{"formula": "RbGaBr2Cl", "sg": "#2", "xc": "GGA-PBEsol", "V/N [A^3/atom]": 35}
{"formula": "Zn3NCl2I", "sg": "#6", "xc": "r²SCAN+rVV10", "V/N [A^3/atom]": 21}
{"formula": "GaAl3As4", "sg": "P2/m", "xc": "r²SCAN+rVV10", "V/N [A^3/atom]": 18}
{"formula": "rhombohedral nickel trifluoride", "sg": "#167", "xc": "r²SCAN", "V/N [A^3/atom]": 11}
{"formula": "La4Pt4SbAs3", "sg": "#44", "xc": "GGA-PBEsol", "V/N [A^3/atom]": 23}
{"formula": "Ga3ScO6", "sg": "#148", "xc": "r²SCAN", "V/N [A^3/atom]": 11}
{"formula": "cobalt phosphoselenide (CoPSe)", "sg": "#31", "xc": "GGA-PBEsol", "V/N [A^3/atom]": 14}
{"formula": "Zr5VAu2", "sg": "#115", "xc": "GGA-PBEsol", "remark": "not the ground state", "V/N [A^3/atom]": 19}